{"compound": "GeBiSbS4", "system": "free-standing 2D crystal", "method": "DFT-PBEsol", "min. optical phonon freq. at Γ (imag. as negative) [1/cm]": 44.83}
{"compound": "trigonal bismuth gallium aluminum nitride BiGa4AlN6", "space_group": "No. 156", "method": "PET-MAD-S 1.6 (machine-learned potential)", "min. optical phonon freq. at Γ (imag. as negative) [1/cm]": 37.72}
{"compound": "InGaAsSb", "space_group": "Pmm2", "method": "WC", "min. optical phonon freq. at Γ (imag. as negative) [1/cm]": 47.19}
{"compound": "orthorhombic potassium lanthanum ruthenium oxide KLaRu2O6", "space_group": "No. 38", "system": "ε_biax = +3.6% in the (001) plane, all other strains zero", "method": "DFT-PBEsol", "min. optical phonon freq. at Γ (imag. as negative) [1/cm]": 89.68}
{"compound": "SbGa3AlP5", "space_group": "R3m", "method": "PET-MAD-S 1.6 (machine-learned potential)", "min. optical phonon freq. at Γ (imag. as negative) [1/cm]": 22.92}
{"compound": "orthorhombic In3NPAs", "space_group": "No. 44", "method": "DFT-PBEsol", "min. optical phonon freq. at Γ (imag. as negative) [1/cm]": 45.39}
{"compound": "triclinic HfWGeSiO8", "space_group": "No. 2", "method": "PET-MAD-S 1.6 (machine-learned potential)", "min. optical phonon freq. at Γ (imag. as negative) [1/cm]": 119.8}
{"compound": "rhombohedral ordered Cd0.5Zn0.5Te", "space_group": "No. 160", "system": "-2% (0001) biaxial strain", "method": "bond-order (force field)", "min. optical phonon freq. at Γ (imag. as negative) [1/cm]": 61.22}
{"compound": "Ca2ZrTiO6", "space_group": "P4mm", "method": "DFT-PBE", "min. optical phonon freq. at Γ (imag. as negative) [1/cm]": 110.1}
{"compound": "rhombohedral strontium hafnium oxide SrHfO3", "space_group": "No. 160", "system": "pressurized to 10 GPa", "method": "DFT-PBEsol", "remark": "doubtful", "min. optical phonon freq. at Γ (imag. as negative) [1/cm]": -28.25}
{"compound": "indium nitride InN", "system": "-2% (10-10) biaxial strain", "method": "GFN1-xTB (tight binding)", "min. optical phonon freq. at Γ (imag. as negative) [1/cm]": 66.06}
{"compound": "H2FeO2", "system": "free-standing 2D crystal", "method": "DFT (r2SCAN)", "min. optical phonon freq. at Γ (imag. as negative) [1/cm]": 238.9}